the gas-phase dissociation AlCl2(OEt)⁻ → AlCl(OEt) + Cl⁻ by ωB97M-V//ωB97X-D3(BJ) (remark: not checked against measurements) -> dissociation energy (T = 0 K) 2.34 eV
the gas-phase dissociation iPr⁺ → CH3CH⁺ (rearranged) + CH3, parent molecule: isopropyl radical by ωB97M-V//ωB97X-D3(BJ) (remark: not checked against measurements) -> dissociation energy (T = 0 K) 4.16 eV
gas-phase dissociation Zn(CH2Ph)Cl⁺ → ZnCl + CH2Ph⁺ by ωB97M-V//ωB97X-D3(BJ) (remark: not checked against measurements) -> dissociation energy (T = 0 K) 1.64 eV
SiH2Cl2⁺ → H⁺ + SiHCl2 in the gas phase by ωB97M-V//ωB97X-D3(BJ) (remark: not checked against measurements) -> dissociation energy (T = 0 K) 6.13 eV